Q: What does r²SCAN give for monoclinic Na₄Cd₄P₂BiSb [No. 6] (+1.12% shear strain between [100] and [010])?
A: The strain energy per atom is 0.167 meV/atom and the shear component of the stress tensor is 0.209 GPa.

Q: What does GGA-PBEsol give for hexagonal FeZrSb [No. 186]?
A: The net magnetic moment μ is 0.3 μB per atom.

Q: What does GW (G0W0 from r²SCAN) give for PbSnS2 [Amm2] (+2% biaxial strain in the (001) plane, other dimensions held) (remark: doubtful: the k-points may have missed a band edge, or a crossing of bands)?
A: The calculated Eg (direct) is 1.564 eV.

Task: estimate the rVV10 result for monoclinic SnCuO₂ [No. 12] (-3% biaxial strain in the (010) plane).
Answer: largest single-site spin moment (m_max) 0.515 μ_B, strain energy per atom 9.723 meV/atom and average of the two in-plane principal stresses (tension taken as positive) -3.099 GPa

Task: estimate the HSE06 result for orthorhombic molybdenum trisulphide [No. 62] (+2.4% biaxial strain in the (001) plane).
Answer: calculated Eg (direct) 1.982 eV

Q: What does rev-vdW-DF2 give for orthorhombic AuAg₉ [No. 47] (remark: doubtful: it includes the strain energy of another functional's geometry)?
A: The enthalpy of formation is 0.0 eV per atom.

Q: What does HSE06 give for tetragonal Cu₄Pt₅Ni [No. 123]?
A: The calculated bandgap is 0.0 eV.

Task: estimate the GGA-PBEsol result for Li2TlGaSe4 [I-42m].
Answer: calculated Eg (direct) 0.703 eV